When electrons in Bi2Ti2O7 [Fd-3m] is calculated with HSE06 + SOC, the thermoelectric power (TEP) at 900 K with doping of 1e+18 per cubic centimetre is -777 μV K⁻¹, the thermoelectric power (TEP) at 900 K with doping of 1e+19 per cubic centimetre is -579 μV K⁻¹, the thermoelectric power (TEP) at 900 K with doping of 1e+20 per cubic centimetre is -381 μV K⁻¹ and the thermoelectric power (TEP) at 900 K with doping of 1e+21 per cubic centimetre is -188 μV K⁻¹.
We ran HSE06 + SOC on free carriers (electrons) in triclinic AgP15 [P-1] and found that its thermoelectric power (TEP) at 900 K with doping of 1e+18 per cubic centimetre is -708 μV K⁻¹, its thermoelectric power (TEP) at 900 K with doping of 1e+19 per cubic centimetre is -510 μV K⁻¹, its thermoelectric power (TEP) at 900 K with doping of 1e+20 per cubic centimetre is -316 μV K⁻¹ and its thermoelectric power (TEP) at 900 K with doping of 1e+21 per cubic centimetre is -140 μV K⁻¹.
When hole carriers in monoclinic Ga3PTe3 [Cm] is calculated with HSE06 + SOC, the thermoelectric power (TEP) at 900 K with doping of 1e+18 per cubic centimetre is -112 μV K⁻¹, the thermoelectric power (TEP) at 900 K with doping of 1e+19 per cubic centimetre is 194 μV K⁻¹, the thermoelectric power (TEP) at 900 K with doping of 1e+20 per cubic centimetre is 226 μV K⁻¹ and the thermoelectric power (TEP) at 900 K with doping of 1e+21 per cubic centimetre is 64 μV K⁻¹.
When free carriers (electrons) in monoclinic Ag2HgSnTe2Se2 [C2] is calculated with HSE06 + SOC, the thermoelectric power (TEP) at 900 K with doping of 1e+18 per cubic centimetre is -168 μV K⁻¹, the thermoelectric power (TEP) at 900 K with doping of 1e+19 per cubic centimetre is -161 μV K⁻¹ and the thermoelectric power (TEP) at 900 K with doping of 1e+20 per cubic centimetre is -113 μV K⁻¹.
When free carriers (electrons) in tetragonal YScO2S [P4mm] is calculated with HSE06 + SOC, the thermoelectric power (TEP) at 900 K with doping of 1e+18 per cubic centimetre is -702 μV K⁻¹, the thermoelectric power (TEP) at 900 K with doping of 1e+19 per cubic centimetre is -504 μV K⁻¹, the thermoelectric power (TEP) at 900 K with doping of 1e+20 per cubic centimetre is -311 μV K⁻¹ and the thermoelectric power (TEP) at 900 K with doping of 1e+21 per cubic centimetre is -150 μV K⁻¹.
We ran r2SCAN + SOC on hole carriers in cubic Li2CdSn [F-43m] (remark: The undoped crystal's own electrons and holes change the coefficient by 10 μV/K or more up to 10²⁰ per cm³ at 300 K, up to 10²⁰ at 600 K and up to 10²⁰ at 900 K, and the second set's often at heavier doping and lower temperature too. Those values hang on the overlap, and on giving electrons and holes the same relaxation time. r2SCAN can close a real gap. HSE06 gives these bands no gap) and found that its thermoelectric power (TEP) at 900 K with doping of 1e+18 per cubic centimetre is 27 μV K⁻¹, its thermoelectric power (TEP) at 900 K with doping of 1e+19 per cubic centimetre is 30 μV K⁻¹, its thermoelectric power (TEP) at 900 K with doping of 1e+20 per cubic centimetre is 58 μV K⁻¹ and its thermoelectric power (TEP) at 900 K with doping of 1e+21 per cubic centimetre is 54 μV K⁻¹.
When hole carriers in orthorhombic BaGa2O4 [Ama2] is calculated with r2SCAN + SOC, the thermoelectric power (TEP) at 900 K with doping of 1e+18 per cubic centimetre is 846 μV K⁻¹, the thermoelectric power (TEP) at 900 K with doping of 1e+19 per cubic centimetre is 648 μV K⁻¹, the thermoelectric power (TEP) at 900 K with doping of 1e+20 per cubic centimetre is 450 μV K⁻¹ and the thermoelectric power (TEP) at 900 K with doping of 1e+21 per cubic centimetre is 254 μV K⁻¹.
When holes in Sr2BN2F [Pnma] is calculated with r2SCAN + SOC, the thermoelectric power (TEP) at 900 K with doping of 1e+18 per cubic centimetre is 689 μV K⁻¹, the thermoelectric power (TEP) at 900 K with doping of 1e+19 per cubic centimetre is 491 μV K⁻¹, the thermoelectric power (TEP) at 900 K with doping of 1e+20 per cubic centimetre is 295 μV K⁻¹ and the thermoelectric power (TEP) at 900 K with doping of 1e+21 per cubic centimetre is 120 μV K⁻¹.
We ran HSE06 + SOC on hole carriers in monoclinic SrTeS2 [C2/c] and found that its thermoelectric power (TEP) at 900 K with doping of 1e+18 per cubic centimetre is 778 μV K⁻¹, its thermoelectric power (TEP) at 900 K with doping of 1e+19 per cubic centimetre is 593 μV K⁻¹, its thermoelectric power (TEP) at 900 K with doping of 1e+20 per cubic centimetre is 394 μV K⁻¹ and its thermoelectric power (TEP) at 900 K with doping of 1e+21 per cubic centimetre is 194 μV K⁻¹.
When free carriers (electrons) in phenakite (Be2SiO4) is calculated with r2SCAN + SOC, the thermoelectric power (TEP) at 900 K with doping of 1e+18 per cubic centimetre is -551 μV K⁻¹, the thermoelectric power (TEP) at 900 K with doping of 1e+19 per cubic centimetre is -354 μV K⁻¹ and the thermoelectric power (TEP) at 900 K with doping of 1e+20 per cubic centimetre is -169 μV K⁻¹.
We ran HSE06 + SOC on hole carriers in monoclinic MgAlO(PO4) [P21/c] (remark: The holes are so heavy that they may hop rather than move in bands, which the calculation assumes) and found that its thermoelectric power (TEP) at 900 K with doping of 1e+18 per cubic centimetre is 830 μV K⁻¹, its thermoelectric power (TEP) at 900 K with doping of 1e+19 per cubic centimetre is 632 μV K⁻¹, its thermoelectric power (TEP) at 900 K with doping of 1e+20 per cubic centimetre is 433 μV K⁻¹ and its thermoelectric power (TEP) at 900 K with doping of 1e+21 per cubic centimetre is 236 μV K⁻¹.
We ran r2SCAN + SOC on hole carriers in rhombohedral Zr2Al4C5 [R-3m] (remark: The undoped crystal's own electrons and holes change the coefficient by 10 μV/K or more up to 10²¹ per cm³ at 300 K, up to 10²¹ at 600 K and up to 10²¹ at 900 K, and the second set's often at heavier doping and lower temperature too. Those values, of which some even have their sign reversed, hang on the overlap, and on giving electrons and holes the same relaxation time. r2SCAN can close a real gap. HSE06 gives these bands no gap) and found that its thermoelectric power (TEP) at 900 K with doping of 1e+18 per cubic centimetre is -7 μV K⁻¹, its thermoelectric power (TEP) at 900 K with doping of 1e+19 per cubic centimetre is -6 μV K⁻¹, its thermoelectric power (TEP) at 900 K with doping of 1e+20 per cubic centimetre is -6 μV K⁻¹ and its thermoelectric power (TEP) at 900 K with doping of 1e+21 per cubic centimetre is -2 μV K⁻¹.